Simulation summary

non-crystalline InGaZnO4, O atom (bonded to 2 In and 1 Ga; 3.94 Å from the defect) at an O vacancy (charge 0; the missing O was bonded to 2 In and 1 Zn; nearest metals In at 1.8 Å, In at 1.8 Å, Zn at 2.9 Å, Zn at 3.4 Å and Ga at 3.6 Å) / HSE06 on r²SCAN geometries (remark: such values missed their lab check; a learned potential made the glass) / quadrupole coupling C_Q of ¹⁷O: 5.52 MHz